First-principles data

RhNiZnGa in F-43m, cubic, (110) plane strained biaxially by +2.4% by r²SCAN => volume 13 Å³ per atom
SnRhF6 in R-3 by PBEsol => volume 15 Å³ per atom
In3Al2As2Sb3 in Cm, +2% biaxial strain in the (001) plane by PBEsol => volume 30 Å³ per atom
LaY3Zn3Ga in R-3m, rhombohedral, 25% unlike-species pairs, R-3m ordering by SevenNet-0 (machine-learned potential) => volume 24 Å³ per atom